Simulation summary

GGA-PBEsol gives the (11-20) Al2Ni surface in P-3m1 (film thickness 7.0 Å) (remark: doubtful: the k-mesh, or the interpolation on it, may be too coarse) a mean density of states in a window of roughly ±0.2 eV centred on EF of 0.541 states/eV per atom.
r²SCAN gives the (110) RuIrCo3 surface in I4mm (film thickness 7.4 Å) a mean density of states in a window of roughly ±0.2 eV centred on EF of 1.078 states/eV per atom, a spin polarization near EF of -16.92 % and a largest atomic spin magnetic moment of 2.032 μB.
optB86b-vdW gives the (0001) hcp Pd surface in P6_3/mmc (film thickness 11.4 Å) a mean density of states in a window of roughly ±0.2 eV centred on EF of 2.354 states/eV per atom.
DFT-LDA predicts that a (010)-oriented film of PtNiSi2 (≈12-Å-thick layer, indices in the ordered crystal's lattice basis) has a mean density of states in a window of roughly ±0.2 eV centred on EF of 0.488 states/eV per atom.
r²SCAN predicts that the (110) Fe2CoNiB2 surface in Fmm2 (film thickness 7.1 Å) has a mean density of states in a window of roughly ±0.2 eV centred on EF of 0.547 states/eV per atom, a spin polarization near EF of -41.94 % and a largest atomic spin magnetic moment of 2.839 μB.
GGA-PBEsol predicts that the (100) CoAuSi2 surface in Pmn2_1 (film thickness 5.2 Å) has a mean density of states in a window of roughly ±0.2 eV centred on EF of 0.475 states/eV per atom.
GGA-PBEsol gives CeB6 in Pm-3m (remark: doubtful) a mean density of states in a window of roughly ±0.2 eV centred on EF of 0.728 states/eV per atom and a spin polarization near EF of 58.46 %.
r²SCAN gives the (001) rock-salt YSe surface in Fm-3m (film thickness 14.2 Å) a mean density of states in a window of roughly ±0.2 eV centred on EF of 0.410 states/eV per atom.
GGA-PBE gives the (100) surface of TiSi in Cmmm (7.3 Å film) a mean density of states in a window of roughly ±0.2 eV centred on EF of 0.732 states/eV per atom.
GGA-PBE gives Mo2AsP in Pmc2_1 a mean density of states in a window of roughly ±0.2 eV centred on EF of 0.590 states/eV per atom, a shear modulus (VRH average) of 94.37 GPa and an E_Hill of 241.0 GPa.
r²SCAN predicts that MoSiC2 in P6_3mc has a mean density of states in a window of roughly ±0.2 eV centred on EF of 0.305 states/eV per atom, a shear modulus (VRH average) of 109.8 GPa, an E_Hill of 283.2 GPa, an elastic tensor component C11 of 386.2 GPa, an elastic tensor component C12 of 157.9 GPa and an elastic tensor component C13 of 118.0 GPa.
GGA-PBEsol predicts that TiNb in I4_1/amd has a mean density of states in a window of roughly ±0.2 eV centred on EF of 1.677 states/eV per atom.
rev-vdW-DF2 gives CuSnO2 in P4mm a mean density of states in a window of roughly ±0.2 eV centred on EF of 0.454 states/eV per atom and an average vF of 3.276 10⁵ m/s.
GGA-PBE gives a (11-20) film of Ti (about 9 Å thick, with Ta for the outermost Ti) a mean density of states in a window of roughly ±0.2 eV centred on EF of 1.574 states/eV per atom.
GGA-PBEsol gives the (10-10) RhCo2 surface in P-3m1 (film thickness 4.5 Å) a mean density of states in a window of roughly ±0.2 eV centred on EF of 1.421 states/eV per atom, a spin polarization near EF of -46.24 % and a largest atomic spin magnetic moment of 1.998 μB.
WC gives a (001) film of CaAg (about 14 Å thick) a mean density of states in a window of roughly ±0.2 eV centred on EF of 0.623 states/eV per atom.
PBE+D3 gives the (11-20) AuCd surface in P-6m2 (film thickness 7.6 Å) a mean density of states in a window of roughly ±0.2 eV centred on EF of 0.445 states/eV per atom.
GGA-PBEsol predicts that a (001)-oriented film of Rh2Al9 (ca. 9 Å thick, outermost aluminum exchanged for nickel) (remark: doubtful) has a mean density of states in a window of roughly ±0.2 eV centred on EF of 0.514 states/eV per atom.
WC predicts that TiNbO4 in Cmmm has a mean density of states in a window of roughly ±0.2 eV centred on EF of 0.589 states/eV per atom.
rVV10 gives a sheet of SbVS4 in P2/m (1 layer) (remark: doubtful) a mean density of states in a window of roughly ±0.2 eV centred on EF of 0.357 states/eV per atom.
GGA-PBEsol predicts that the (110) RuNiCu3 surface in I4mm (film thickness 5.3 Å) has a mean density of states in a window of roughly ±0.2 eV centred on EF of 1.206 states/eV per atom.
GGA-PBEsol gives the (110) surface of Fe2CoNi2 in I4mm (6.9 Å film) a mean density of states in a window of roughly ±0.2 eV centred on EF of 1.068 states/eV per atom, a spin polarization near EF of -69.79 % and a largest atomic spin magnetic moment of 2.924 μB.
SCAN predicts that the (100) surface of TiMo in Cmmm (10.9 Å film) has a mean density of states in a window of roughly ±0.2 eV centred on EF of 1.173 states/eV per atom.
GGA-PBE gives the (10-10) VMoO2 surface in P-3m1 (film thickness 7.1 Å) (remark: doubtful: the cells may differ in a second way, such as a distortion that only some of them made, so their differences needn't come from the stated change) a mean density of states in a window of roughly ±0.2 eV centred on EF of 0.651 states/eV per atom.